PET-OMAD-S (machine-learned potential) predicts that a substitutional Bi impurity at the Ta site in TaWS$_{2}$Se$_{2}$ in P$\bar{6}$m2, #187 (1 in 4) (remark: doubtful: it includes the strain energy of another functional's geometry) has a substitution energy of 4.4 eV.
r2SCAN+D3(BJ) gives a substitutional Sn impurity at the Bi site (next to 6 S) in ordered BiSbS$_{1.5}$Te$_{1.5}$ in Cm, #8 (1 in 6) (remark: doubtful: it includes the strain energy of another functional's geometry) a substitution energy of 0.3 eV.
GGA-PBEsol gives a substitutional Ti impurity at the Ta site in Ta$_{2}$VC$_{3}$ in C2/m, #12 (1 in 10) a substitution energy of -0.8 eV.
PET-MAD-S 1.6 (machine-learned potential) predicts that Ta substituting for Hf in Hf2S in P63/mmc (1 in 16) has a substitution energy of 0.9 eV.
GGA-PBEsol gives Nb substituting for Ti (site 2 of 2) in HfTi3O8 in Immm (1 in 9) a substitution energy of 1.4 eV.
GGA-PBEsol gives As substituting for C (4-fold site) in InAl3C3 in P-6m2 (1 in 12) a substitution energy of -1.1 eV.
r²SCAN gives Pb substituting for Ga in ThGa2 in P6/mmm (under -0.75% of biaxial strain in the (0001) plane, 1 in 16) a substitution energy of 1.9 eV.
DFT-LDA gives Sb substituting for Sn in SnGeS4 in P3m1 (1 in 4) (remark: doubtful: it includes the strain energy of another functional's geometry) a substitution energy of 0.8 eV.
GGA-PBE predicts that a substitutional Ru atom in Pt in Fm$\bar{3}$m, #225 (1 in 27) has a substitution energy of 0.2 eV.
GGA-PBE gives a substitutional Te impurity at the Br site in LiBr in I4/mmm, #139 (under +2% of biaxial strain in the (001) plane, 1 in 16) a substitution energy of 3.2 eV.
SevenNet-l3i5 (machine-learned potential) gives Nb substituting for Ti in HfTiO4 in Pmc21 (1 in 4) a substitution energy of 1.5 eV.
PET-OMat-S (machine-learned potential) gives a substitutional Nb atom in hcp In in P6$_{3}$/mmc, #194 (1 in 36) a substitution energy of 1.6 eV.
PBE+D3(BJ) gives Br substituting for Se in 1T-SnSe2 in P-3m1 (1 in 18) (remark: doubtful) a substitution energy of -0.8 eV.
GGA-PBEsol predicts that a substitutional W impurity at the Mo site (site 2 of 2) in MoAs in P6$_{3}$/mmc, #194 (1 in 16) has a substitution energy of 0.7 eV.
SevenNet-0 (machine-learned potential) gives a substitutional O impurity at the N site (site 2 of 2) in β-Si$_{3}$N$_{4}$ in P6$_{3}$/m, #176 (1 in 16) a substitution energy of -1.0 eV.
MACE-MPA-0 (machine-learned potential) predicts that a substitutional Al impurity at the Si site (site 1 of 2) in coesite (SiO$_{2}$) (1 in 8) has a substitution energy of 1.7 eV.